DFT results

[r²SCAN+rVV10 with HSE06 band edges] SrCa2Te3 in Immm, Li-for-Sr substitution (remark: further charges may be stable): transition level above valence band (0/-1) = 0.13 eV, transition level below conduction band (0/-1) = 2.20 eV
[HSE06 hybrid DFT] Si2N2O in Cmc21, vacancy of Si next to interstitial H (remark: the host may rearrange around v_Si–H_i(-1)): transition level above valence band (-1/-2) = 3.08 eV, transition level below conduction band (-1/-2) = 3.52 eV